Calculated properties

* gas-phase reaction GaMe(NH2)2 → GaMe(NH2) + NH2: PBE0-D3(BJ) (remark: not checked against measurements; a structure keeps a stray imaginary mode) bond dissociation enthalpy at 298 K 367.2 kJ/mol, reaction entropy at 298 K and 1 bar 148 J/(mol K)
* monolayer of GeS isostructural with SnS, -2% equibiaxial strain, uniform 180° polarization switching, no cell relaxation: r²SCAN+rVV10 (remark: not checked against measurements; the gap closes away from the polar form, so it's sensitive to the k-mesh) switching barrier 548.40 meV per 4-atom cell